InGaZnO$_{4}$ quenched into the amorphous state at 3 K ps⁻¹, In atom (neighbours O at 2.07, 2.10, 2.18, 2.20 and 2.21 Å; nearest metal Zn at 2.98 Å; 4.49 Å from the defect) at an O vacancy (charge +1; the missing O was bonded to 1 In, 1 Ga and 2 Zn; nearest metals Ga at 1.8 Å, Zn at 1.9 Å, In at 2.5 Å, Zn at 2.8 Å and Ga at 3.6 Å) by HSE06 on r²SCAN geometries (remark: not checked against measurements; a learned potential made the glass; it may ionize in a larger cell; this method's Ga and In couplings were 30 to 70% too small in two measured radicals; the isotropic part lacks core polarization; this form is never the stable one in HSE06) → isotropic ¹¹⁵In HFCC 151 MHz, smallest-magnitude principal value of the ¹¹⁵In hyperfine tensor 147 MHz, second-strongest principal hyperfine coupling to the indium-115 nucleus 147 MHz, largest-magnitude eigenvalue of the In-115 hyperfine matrix 157 MHz